Simulation summary

## sapphire (aluminium oxide), H interstitial paired with a C-on-Al substitution, charge -1, spin 1/2, about C1 symmetry, nucleus: O with 1 C at 1.40 Å and 3 Al at 1.83 to 2.20 Å, 1.4 Å from the atom with the most spin
hybrid DFT (HSE06) results
remark: this charge is never the stable one
¹⁷O A$_{iso}$: -22.2 MHz
¹⁷O anisotropic hfi parameter (A∥ − a)/2: -15.3 MHz
quadrupolar coupling constant χ of oxygen-17: -7.90 MHz
quadrupolar asymmetry parameter η$_Q$: 0.34
spin-up minus spin-down electron count in the atom's Voronoi cell: 0.079 electrons
PAW-sphere s spin population of the atom: 0.002 electrons

## baddeleyite-type hafnium dioxide, vacant O site paired with a Ti-on-Hf substitution, charge +1, spin 1/2, on the O site with 3 Hf at a mean 2.08 Å, about C1 symmetry, nucleus: O with 1 Ti at 2.12 Å and 3 Hf at 2.13 to 2.21 Å, 2.12 Å from the atom with the most spin
DD-PBE0 on HSE06 geometries results
¹⁷O A$_{iso}$: -4.33 MHz
¹⁷O anisotropic hfi parameter (A∥ − a)/2: -2.71 MHz
quadrupolar coupling constant χ of oxygen-17: 0.49 MHz
spin-up minus spin-down electron count in the atom's Voronoi cell: 0.017 electrons

## alpha-quartz silicon(IV) oxide (space group P3$_2$21), C interstitial, charge -1, spin 1/2, about C1 symmetry, nucleus: O with 2 Si at 1.61 to 1.63 Å, 2.87 Å from the atom with the most spin, the lower in isotropic coupling's size of 2 such
hybrid DFT (HSE06) results
¹⁷O A$_{iso}$: -3.67 MHz
¹⁷O anisotropic hfi parameter (A∥ − a)/2: -1.53 MHz
quadrupolar coupling constant χ of oxygen-17: -5.25 MHz
quadrupolar asymmetry parameter η$_Q$: 0.27
spin-up minus spin-down electron count in the atom's Voronoi cell: 0.011 electrons
PAW-sphere p spin population of the atom: 0.006 electrons

## B4 zinc monoxide, vacant Zn site paired with a Cu-on-Zn substitution, charge +1, spin 2, about C1 symmetry, nucleus: O with 1 Cu at 1.94 Å and 3 Zn at 1.94 to 2.01 Å, 1.94 Å from the atom with the most spin
r²SCAN on HSE06 geometries results
remark: the ground state is unsure; sensitive to the k-mesh; in a test radical the isotropic part was over 25% off the all-electron value
¹⁷O A$_{iso}$: -4.83 MHz
¹⁷O anisotropic hfi parameter (A∥ − a)/2: 1.98 MHz

## anatase titanium(IV) oxide (space group I4$_1$/amd), Cu-on-Ti substitution, charge +1, spin 2, about Cs symmetry, nucleus: O with 3 Ti at 1.90 to 2.04 Å, 3.87 Å from the atom with the most spin, mean of 2 alike
PBEsol on HSE06 geometries results
remark: a lower, rearranged state exists
¹⁷O A$_{iso}$: -2.11 MHz
¹⁷O anisotropic hfi parameter (A∥ − a)/2: -2.93 MHz
quadrupolar coupling constant χ of oxygen-17: 1.16 MHz
spin-up minus spin-down electron count in the atom's Voronoi cell: 0.085 electrons

## MgO (space group Fm-3m), B on Mg's site, charge 0, spin 1/2, about C3v symmetry, nucleus: O with 6 Mg at 2.04 to 2.13 Å, 4.18 Å from the atom with the most spin, mean of 6 alike
hybrid DFT (HSE06) results
¹⁷O A$_{iso}$: -5.22 MHz
¹⁷O anisotropic hfi parameter (A∥ − a)/2: -0.33 MHz
quadrupolar coupling constant χ of oxygen-17: -0.23 MHz
quadrupolar asymmetry parameter η$_Q$: 0.22
spin-up minus spin-down electron count in the atom's Voronoi cell: 0.003 electrons
PAW-sphere s spin population of the atom: 0.001 electrons

## monoclinic zirconium oxide, native O interstitial, charge +1, spin 1/2, about C1 symmetry, nucleus: O with 1 O at 1.36 Å and 3 Zr at 2.19 to 2.79 Å, part of the defect and with the most spin
hybrid DFT (HSE06) results
remark: this charge is never the stable one
¹⁷O A$_{iso}$: -45.0 MHz
¹⁷O anisotropic hfi parameter (A∥ − a)/2: -103 MHz
spin-up minus spin-down electron count in the atom's Voronoi cell: 0.559 electrons
PAW-sphere s spin population of the atom: 0.009 electrons
PAW-sphere p spin population of the atom: 0.507 electrons

## sinoite (disilicon dinitride oxide), vacant O site, charge -1, spin 1/2, about C1 symmetry, nucleus: O with 2 Si at 1.63 Å, 3.64 Å from the atom with the most spin
r²SCAN on HSE06 geometries results
remark: in a test radical the isotropic part was over 25% off the all-electron value
¹⁷O A$_{iso}$: -9.88 MHz
¹⁷O anisotropic hfi parameter (A∥ − a)/2: -3.89 MHz